DFT results

Q: What does r2SCAN+rVV10 with PBEsol's Born charges and ε∞ give for a periodic (001) heterostructure of rutile-structured TiO$_2$ and HfO$_2$ (period of 2 + 2 cation planes, zero-stress cell, I$\bar{4}$ symmetry, axes of the ideal rutile cell with a ≤ b, single domain, constant strain, T = 0 K) (remark: this method missed its lab check; functionals give different space groups; undoped rutile TiO2 comes out much too soft)?
A: The secant permittivity along the layer normal between ±1 MV/cm is 54.0, the induced polarization P$_{ind}$ (1 MV/cm, E ⊥ layers) is 4.70 μC/cm² and the energy stored per unit volume at 1 MV/cm along the layer normal is 2.35 J/cm³.

Task: estimate the ωB97M-V/C-PCM//B3LYP-D4 result for TiO$_2$ etching by aqueous HF$_2$⁻ plus NH$_4$⁺ (cluster Ti(OH)$_3$-OTi(OH)$_3$, Ti-O bond broken) (pathway with the new ligand coordinating to the metal first, 3 additional explicit waters, preformed etchant complex at 1 mol/L) (remark: this method missed its lab check; the change with temperature is unreliable; the metal has fewer neighbors than in many solids, so may react far more easily than its film; the metal may hold too few waters; ωB97M-V's barriers on metals are below measured ones; forms with a further bridge, which can be much lower, were left out).
Answer: log10 of the Eyring rate constant per bond (s⁻¹) at 80 °C and 1 M preassociated etchant 5.8

Q: What does transition-state theory on r2SCAN+rVV10 give for one Ar atom in densified amorphous SiO2 (at one cell's bottleneck, in a ring of 9 Si and 9 O atoms, centred 1.99 Å from the nearest atom of the undisturbed glass, closest contact Ar to O 2.54 Å) (remark: not checked against measurements; the glass is a bond-switching model; uncertain by an order of magnitude or more; a real film may be far more permeable)?
A: The decadic logarithm of the gas permeability coefficient in mol·m⁻¹·s⁻¹·Pa⁻¹ for that cell at infinite dilution and 25 °C is -51.9, the decadic logarithm of the gas permeability coefficient in mol·m⁻¹·s⁻¹·Pa⁻¹ for that cell at infinite dilution and 200 °C is -38.0, the decadic logarithm of the gas permeability coefficient in mol·m⁻¹·s⁻¹·Pa⁻¹ for that cell at infinite dilution and 400 °C is -31.0 and the decadic logarithm of the gas permeability coefficient in mol·m⁻¹·s⁻¹·Pa⁻¹ for that cell at infinite dilution and 900 °C is -23.8.

Task: estimate the r2SCAN+rVV10 result for CH3 adsorbed on β-Si3N4(0001) with 6.0 NH2 and 6.0 NH per nm² (coverage 0.67 per nm², intact).
Answer: minimum nonbonded H(ads)···N(surf) distance 2.75 Å and largest change in C-H bond length on adsorption 0.002 Å

Q: What does r²SCAN give for layered hexagonal (held flat) Al0.75Sc0.25N with Ga on 16.7% of the cation sites (clamped to the wurtzite phase's (0001) plane at +3% biaxial strain, one quasi-random Al28Sc12Ga8N48 cell) (remark: not checked against measurements)?
A: The total energy difference with respect to the wurtzite-phase film is 162.4 meV per formula unit.

Q: What does r²SCAN give for H on Sb's site in zinc-blende GaSb (F-43m) (charge -2, H relaxed off the site, like an interstitial beside a vacancy) (remark: rough, as an atom is too loosely held to be harmonic)?
A: The H–Ga stretching force constant for the nearest Ga among the neighbors of H and of its initial site is 5.0 eV/Å², the spring constant for stretching between hydrogen and the 2nd closest gallium atom adjacent to it or to its initial position is 4.3 eV/Å², the H–Sb stretching force constant for the 2 nearest Sb atoms among the neighbors of H and of its initial site is 0.5 eV/Å² and the H–Ga stretching force constant for the 3rd to 4th nearest Ga among the neighbors of H and of its initial site is 0.0 eV/Å².

Q: What does HSE06 on r2SCAN+rVV10 geometries give for an unsupported 8-cation-layer (100) slab cleaved from ferroelectric o-Hf$_{0.5}$Zr$_{0.5}$O$_2$ (Pca21) ([001] polar axis, Hf and Zr on alternating atomic planes, H$_2$O adsorbed on both surfaces at 2 per 26 Å² each) (remark: not checked against measurements)?
A: The excess energy over the bulk monoclinic (P21/c) polymorph and free H$_2$O molecules at 0 K is 67.1 meV per cation and the parent bulk phase energy with the monoclinic (P21/c) bulk set to zero is 66.5 meV per cation.

Task: estimate the B2GP-PLYP-D3(BJ)//ωB97X-D3(BJ) result for the gas-phase DEA channel GeH(SiH$_3$) + e⁻ → GeH⁻ + SiH$_3$ (remark: not checked against measurements).
Answer: 0 K thermochemical threshold energy 1.34 eV

Task: estimate the ωB97M-V//ωB97X-D3(BJ) result for the gas-phase dissociative electron attachment e⁻ + WO2H(OiPr) → W(O)H(OiPr)⁻ + O (remark: not checked against measurements).
Answer: 0 K thermochemical threshold energy 6.21 eV

Q: What does PBEsol give for α-PbO$_2$-structured TiO$_2$ with 1 Mg_Ti and 2 Ta_Ti substitutions in 8 formula units (most stable arrangement identified, cell fully relaxed at 0 GPa) (remark: the same calculation in r2SCAN+rVV10 missed its lab check; these methods wrongly put other TiO2 phases below rutile; the α-PbO2-type cell's phonons weren't tested)?
A: The ΔE vs. rutile is -18.2 meV per formula unit.

Task: estimate the r2SCAN-D4//ωB97X-D3(BJ) result for the gas-phase dissociative electron attachment e⁻ + SnCl2(OEt) → SnCl2⁻ + OEt (remark: not checked against measurements; a structure keeps a stray imaginary mode).
Answer: 0 K thermochemical threshold energy -0.32 eV

Task: estimate the G0W0@r2SCAN + r2SCAN+rVV10 relaxation energies result for a B interstitial in Ge$_4$Se$_3$S (P$\bar{1}$) (atomically ordered alloy) (remark: a lower state may be missing; a charge may not be stable; not converged with the cell's size; not checked against measurements).
Answer: ε(−/2−) − E$_v$ 1.00 eV and ε(2−/3−) − E$_v$ 1.19 eV

Task: estimate the HSE06 result for Cr on Zr's site in monoclinic ZrO2 (P21/c) (remark: this method missed its lab check on levels).
Answer: ZPL energy for electron capture by the 0 charge state 3.73 eV, relaxation energy for electron capture in charge state 0 1.26 eV, mean energy of the phonons coupled to electron capture by a center of charge 0 78 meV, lower bound to the Huang-Rhys S factor for electron capture at a centre in charge state 0 16.2, classical CC-diagram barrier to nonradiative electron trapping by a defect of charge 0 1.21 eV and luminescence band maximum for radiative capture of an electron by the defect with charge 0 2.47 eV

Task: estimate the ωB97M(2)//PBE0-D3(BJ) result for the gas-phase reaction SiH3(NHiPr) → SiH4 + HN=CMe2 (remark: not checked against measurements).
Answer: 298 K reaction enthalpy 120.7 kJ mol⁻¹

Task: estimate the r2SCAN+rVV10 result for the reaction Hf(NMe2)4 → C8H23HfN4* + H* (by C-H scission; Hf(NMe2)4 = tetrakis(dimethylamido)hafnium) at a full inhibitor layer of aniline (bound by aniline → C6H6N* + ½ H2; 2.0 per nm²), less one molecule per cell, on bare W(110) slab (1.48 nm² of surface per supercell) (remark: an unconfirmed saddle).
Answer: TS bond length of the reacting C–H pair 1.49 Å, TS bond length of the reacting H–W pair 1.84 Å and TS bond length of the reacting C–W pair 2.37 Å

Task: estimate the transition-state theory on rev-vdW-DF2//r2SCAN+rVV10 (no better than guessing on published processes) result for the initial uptake of bis(ethylbenzene)molybdenum after the inhibitor butanal (100 Pa; a full layer wherever it stays) on bare TiN(100) vs. a-Al$_2$O$_3$, σ(OH) = 7.2 nm⁻² (P$_{prec}$ = 10 Pa) (remark: this method missed its lab check on sticking probabilities; first steps on ideal surfaces, not a film's selectivity; one patch of a glass that a learned potential made; the limits are for a further step that takes 1 s or no time; the slab has a lower form; this approach missed its lab check on selectivity; uptake on Al2O3 is rough; uptake on TiN(100) is rough).
Answer: lower bound on log10 of the TiN(100):Al$_2$O$_3$ uptake-rate ratio at 250 °C -36.7, lower bound on log10 of the TiN(100):Al$_2$O$_3$ uptake-rate ratio at 350 °C -30.7, upper-bound log10 uptake-rate ratio TiN(100)/Al$_2$O$_3$ at 250 °C -33.4 and upper-bound log10 uptake-rate ratio TiN(100)/Al$_2$O$_3$ at 350 °C -25.7

Task: estimate the B3LYP-D4/C-PCM result for the second transition state in the aqueous cleavage of the B-O bond of B(OH)F-OSi(OH)3 (a cluster model of borosilicate glass) by HF2⁻ (3 further explicit waters, etchant at 1 mol/L, associative path; at this point: B-O breaks and 2 H transfers).
Answer: B(central)–O(leaving) bond length 2.134 Å and magnitude of the imaginary wavenumber 107 cm^-1

Q: What does HSE06 on r2SCAN geometries give for a Zn atom (bonded to 4 O at 1.87 to 2.27 Å) in amorphous 3:2:1 indium-gallium-zinc oxide (sample 2, generated by quenching, no defect introduced) (remark: such values missed their lab check; a learned potential made the glass; the sign means little, as η is near 1)?
A: The C_Q(⁶⁷Zn) is -36.4 MHz.

Q: What does PBEsol give for Zn/W co-doped tetragonal ZrO$_2$ (P42/nmc) with 3.12% Zn and 3.12% W on the cation sites (fully relaxed, single Zr$_{30}$ZnWO$_{64}$ SQS) (remark: not checked against measurements)?
A: The pseudocubic lattice parameter, shortest axis is 5.068 Å, the second-longest pseudocubic lattice parameter is 5.070 Å and the pseudocubic long-axis length is 5.206 Å.

Task: estimate the HSE06-D3(BJ)//r2SCAN+rVV10 result for the etch step F2(g) → F (on a further Si and a further Si) + F (on a further Si), with the surface's Si-Si parted (the first reaction of F2 near the Si-O back bond of (*O)2(*SiF)SiF; O inserted in two of its back bonds) on Si(100)-(2×1), with one F on each dimer atom (1.18 nm² cell) (remark: its k-points omit Γ, so the gap may be too wide; the saddle may be that of another motion).
Answer: computed transition-state bandgap of the thin slab with surface states 2.03 eV

Q: What does r2SCAN+rVV10 give for a C atom (bonded to 3 H and Al; one of 2 alike) of intact adsorbed AlMe2Cl on OH-terminated amorphous Al$_2$O$_3$ (7.2 OH nm⁻²) (areal coverage of 0.90 per square nanometer) (remark: one small patch, and a learned potential made the glass; the surface is metastable, as it has a lower form; a bond of the surface opens)?
A: The shortest C–H bond length is 1.09 Å, the maximum bond distance r$_{max}$(C–H) is 1.10 Å, the internuclear distance of the carbon-aluminum bond is 1.95 Å and the perpendicular height above the outermost heavy atom of the adsorbate-free substrate is 2.4 Å.

Task: estimate the ωB97M-V//ωB97X-D3(BJ) result for the H⁻ + SiH(OH$_2$)⁺ ion-pair channel of gas-phase SiH$_2$(OH$_2$) under electron impact (remark: not checked against measurements).
Answer: 0 K thermochemical threshold energy 8.79 eV

Task: estimate the ωB97X-D3(BJ) result for gaseous CF3CH2CH3 (name: 1,1,1-trifluoropropane).
Answer: C-H bond distance 1.091 Å, smallest carbon-carbon bond distance 1.510 Å, bond length r$_{max}$(C–C) 1.525 Å and C-F bond distance 1.349 Å

Q: What does LAK ΔSCF on r2SCAN geometries give for an O atom (bonded to 1 Si at 1.64 Å and 2 Al at 1.82 to 1.95 Å; bonded to the added Si; 3.9 Å into the amorphous Al2O3 from the electrode's outer plane) at Si on Al's site (2.9 Å into the amorphous Al2O3 from the electrode's outer plane) in a stack of Mo(110)/a-Al$_2$O$_3$/Mo(110) MIM structure with 6.2 added oxygen atoms per nm² (remark: atoms' shifts narrowly missed their lab check; one small model of the interface; the stack has a lower, rebuilt form; includes a wider rearrangement of the stack; the oxide's binding energies are probably too high)?
A: The O 1s core-level binding energy referenced to E$_F$ and calibrated against one experimental peak is 533.71 eV.